Computed values

formula	symmetry	case	functional	remark	defect formation energy [eV]
KInTe2	I4/mcm	Va_Te⁰ defect, 32-atom supercell, elemental reference states	PBE+D4	doubtful: it includes the strain energy of another functional's geometry	1.99
trigonal Se	P3221	neutral Se interstitial, 27-atom cell, from the pure elements	PBE+rVV10L	doubtful: it includes the strain energy of another functional's geometry	2.42